First-principles data

## SeTeTi (Cm, No. 8)
DFT (LDA) results
mean density of states in a window of roughly ±0.4 eV centred on EF: 0.480 states/eV per atom
highest zone-center phonon frequency of the computed cell: 297.1 cm^-1

## HfP3Y2 (I4/mmm, No. 139)
HISS+SOC results
mean density of states in a window of roughly ±0.4 eV centred on EF: 0.204 states/eV per atom

## MnS2 (R-3m, No. 166)
DFT (LDA) results
mean density of states in a window of roughly ±0.4 eV centred on EF: 0.525 states/eV per atom
spin polarization around the Fermi energy: -26.61 %
largest local spin magnetic moment μ_spin: 2.719 μB
experiment: MnS2 (Pa-3): ordered moment 5 μB (for Mn, 4.2 K)

## SrScPt2Zn (F222)
MS0 results
mean density of states in a window of roughly ±0.4 eV centred on EF: 0.528 states/eV per atom

## C2Ge2Si3 (R3m, No. 160), at p = 2 GPa
SCAN+rVV10 results
mean density of states in a window of roughly ±0.4 eV centred on EF: 0.133 states/eV per atom

## MnGaSn (I4mm), +1.5% biaxial strain in the (001) plane
DFT-HSE06 results
mean density of states in a window of roughly ±0.4 eV centred on EF: 0.403 states/eV per atom
largest local spin magnetic moment μ_spin: 4.483 μB
total energy per atom referenced to zero strain: 2.990 meV atom⁻¹
average in-plane normal stress (+ tensile, − compressive): 1.372 GPa

## CoFe2MnSi4Sr2 (C222, No. 21)
optPBE-vdW results
mean density of states in a window of roughly ±0.4 eV centred on EF: 0.831 states/eV per atom
spin polarization around the Fermi energy: -20.45 %
largest local spin magnetic moment μ_spin: 1.518 μB

## LiPt2Au9 (P-3m1)
DFT-r2SCAN results
mean density of states in a window of roughly ±0.4 eV centred on EF: 0.310 states/eV per atom

## Ba3GeO9Sn2 (P-3m1, No. 164), cell parameters taken from Ba3PbSn2O9
mBEEF results
mean density of states in a window of roughly ±0.4 eV centred on EF: 0.301 states/eV per atom

## GdPb3 (R-3m)
DFT-PBEsol results
mean density of states in a window of roughly ±0.4 eV centred on EF: 1.235 states/eV per atom
spin polarization around the Fermi energy: -54.96 %
largest local spin magnetic moment μ_spin: 6.892 μB

## Au5Cr (Cmmm, No. 65), under biaxial strain of -1.5% in the (001) plane
DFT-PBEsol results
mean density of states in a window of roughly ±0.4 eV centred on EF: 0.419 states/eV per atom
highest zone-center phonon frequency of the computed cell: 196.0 cm^-1
largest local spin magnetic moment μ_spin: 3.650 μB
total energy per atom referenced to zero strain: 2.625 meV atom⁻¹
average in-plane normal stress (+ tensile, − compressive): -1.930 GPa

## CuAsTe (Pnma)
AM05 results
mean density of states in a window of roughly ±0.4 eV centred on EF: 0.210 states/eV per atom

## CdSeSn2Te2 (C2, No. 5)
DFT-HSE06 results
mean density of states in a window of roughly ±0.4 eV centred on EF: 0.090 states/eV per atom

## Pt5Ta (P2/m, No. 10)
DFT (LDA) results
mean density of states in a window of roughly ±0.4 eV centred on EF: 0.723 states/eV per atom

## Mg2Y6Ga3Si (I4mm), -1.6% biaxial strain in the (001) plane
DFT-PBEsol results
mean density of states in a window of roughly ±0.4 eV centred on EF: 0.664 states/eV per atom
total energy per atom referenced to zero strain: 2.144 meV atom⁻¹
average in-plane normal stress (+ tensile, − compressive): -0.892 GPa

## MgZnZr2Bi2 (Imma)
DFT-PBEsol results
mean density of states in a window of roughly ±0.4 eV centred on EF: 0.448 states/eV per atom
modulus of rigidity (Hill average): 32.79 GPa
Young's modulus (Voigt–Reuss–Hill average): 84.52 GPa
highest zone-center phonon frequency of the computed cell: 260.4 cm^-1
alloy formation enthalpy from the P4/nmm parent compounds MgZrBi and ZnZrBi: 13.14 meV atom⁻¹
νH: 0.289

## GaNbNi2 (Immm, No. 71)
DFT (LDA) results
mean density of states in a window of roughly ±0.4 eV centred on EF: 0.664 states/eV per atom

## Cd2SnPbPSb3 (P1)
DFT-PBEsol results
mean density of states in a window of roughly ±0.4 eV centred on EF: 0.138 states/eV per atom
highest zone-center phonon frequency of the computed cell: 296.3 cm^-1
alloy formation enthalpy from the C2 parent compounds Cd2Sn2PSb3 and Cd2Pb2PSb3: -0.137 meV atom⁻¹

## Ir2O8RuV (Immm, No. 71)
LDA+U results
mean density of states in a window of roughly ±0.4 eV centred on EF: 0.486 states/eV per atom
spin polarization around the Fermi energy: -4.92 %
largest local spin magnetic moment μ_spin: 1.183 μB

## Zr2AgAuZn2 (Amm2)
optB88-vdW results
mean density of states in a window of roughly ±0.4 eV centred on EF: 0.602 states/eV per atom

## ordered Ba0.5Ca0.5Pd2Zn2 (Cmmm, No. 65)
DFT-HSE06 results
mean density of states in a window of roughly ±0.4 eV centred on EF: 0.290 states/eV per atom
alloy formation enthalpy from the I4/mmm parent compounds CaPd2Zn2 and BaPd2Zn2: 13.62 meV atom⁻¹

## ordered Hf0.5Zr0.5Au2CuZn2 (C2/m, No. 12)
AM05 results
mean density of states in a window of roughly ±0.4 eV centred on EF: 0.480 states/eV per atom

## Y5N (C2/m)
DFT-HSE06 results
mean density of states in a window of roughly ±0.4 eV centred on EF: 0.898 states/eV per atom

## ordered SrAg4Zn0.5Hg0.5 (P-6m2, No. 187)
DFT-r2SCAN results
mean density of states in a window of roughly ±0.4 eV centred on EF: 0.356 states/eV per atom
highest zone-center phonon frequency of the computed cell: 204.3 cm^-1
alloy formation enthalpy from the P-6m2 parent compounds SrAg4Zn and SrAg4Hg: 1.541 meV atom⁻¹

## CoMnNi4 (Pmmm, No. 47)
DFT-PBEsol results
mean density of states in a window of roughly ±0.4 eV centred on EF: 1.359 states/eV per atom
spin polarization around the Fermi energy: -8.71 %
largest local spin magnetic moment μ_spin: 2.148 μB

## Mg4NbS5 (I4/m, No. 87)
DFT-HSE06 results
mean density of states in a window of roughly ±0.4 eV centred on EF: 0.363 states/eV per atom

## Cu2GeSe3TeZn (Cm, No. 8)
DFT-PBEsol results
mean density of states in a window of roughly ±0.4 eV centred on EF: 0.148 states/eV per atom
highest zone-center phonon frequency of the computed cell: 250.2 cm^-1

## As3B5In2N4 (Cm, No. 8)
optB86b-vdW results
mean density of states in a window of roughly ±0.4 eV centred on EF: 0.182 states/eV per atom

## CoNiPtSc3 (I4/mmm, No. 139)
rev-vdW-DF2 results
mean density of states in a window of roughly ±0.4 eV centred on EF: 0.640 states/eV per atom
spin polarization around the Fermi energy: 1.02 %
largest local spin magnetic moment μ_spin: 0.552 μB

## Cu9Li2Pd (P-3m1, No. 164)
DFT-r2SCAN results
mean density of states in a window of roughly ±0.4 eV centred on EF: 0.300 states/eV per atom
modulus of rigidity (Hill average): 44.14 GPa
Young's modulus (Voigt–Reuss–Hill average): 118.6 GPa
highest zone-center phonon frequency of the computed cell: 427.5 cm^-1
alloy formation enthalpy from the Pm-3m parent compounds PdCu3 and LiCu3: -4.194 meV atom⁻¹
νH: 0.344

## Cu2InPd4Sn (Cmmm, No. 65)
WC results
mean density of states in a window of roughly ±0.4 eV centred on EF: 0.327 states/eV per atom

## ZrPt6Si4 (P-6m2), on the lattice of ZrNi6Si4
DFT-r2SCAN results
remark: doubtful: the average over energy may be far from the value at the Fermi level itself, and can even change the other way
mean density of states in a window of roughly ±0.4 eV centred on EF: 0.315 states/eV per atom